Calculated properties

Q: What does HSE06 give for an O vacancy holding one H (charge 0; as H on metal; the missing O was bonded to 1 In, 1 Ga and 1 Zn; nearest metals Zn at 1.7 Å, In at 2.1 Å, Ga at 2.5 Å, Zn at 3.2 Å and Zn at 3.5 Å) in amorphous InGaZnO4 (cooled at 270 K/ps) (remark: not checked against measurements; a learned potential made the glass)?
A: The relative energy referenced to the average of the two adjacent charge states (if positive, not stable at any Fermi level) is 0.95 eV.

Q: What does PBEsol ΔSCF on r²SCAN+rVV10 geometries give for a Cl atom (bonded to Ti; one of 2 alike) of intact adsorbed TiCl4 on (111) surface of iridium with 25% of its fcc hollows occupied by oxygen in a 2×2 superstructure (adsorption density 0.98 nm⁻²) (remark: not checked against measurements)?
A: The chemical shift of the chlorine 2p3/2 binding energy relative to chlorine bonded to titanium in TiCl4 vapour, corrected by adding the work function of the adsorbate-free surface is -2.63 eV.